First-principles data

According to r2SCAN, Sr6ZrO8 [Fm-3m] has a mean linear thermal expansion (100 K) of 5.5 ppm/K, a mean linear thermal expansion (200 K) of 9.4 ppm/K, a mean linear thermal expansion (300 K) of 10.8 ppm/K, a mean linear thermal expansion (400 K) of 11.4 ppm/K, a mean linear thermal expansion (500 K) of 11.7 ppm/K and a mean linear thermal expansion (700 K) of 12.0 ppm/K.